With r²SCAN, we obtain for ordered W0.875Mo0.125 (Im-3m, No. 229) a shear modulus of elasticity of 154 GPa and an E of 397 GPa. Calculations on ScZr4Te8 (R-3m) with r²SCAN yield a shear modulus of elasticity of 29 GPa and an E of 72 GPa. Calculations on TiRh3Zn2 (Cmmm, No. 65) with r²SCAN yield a shear modulus of elasticity of 86 GPa and an E of 226 GPa. With r2SCAN+rVV10, we obtain for KCd4Ga5S12 (P1) a shear modulus of elasticity of 18 GPa and an E of 48 GPa.